Compound; Space group; System; Method; Remark; Formation energy [eV]
K2RbI3; No. 164; neutral V_I (next to 3 K and 3 Rb), 24-atom cell, from the pure elements; MS0; doubtful: it includes the strain energy of another functional's geometry; 3.78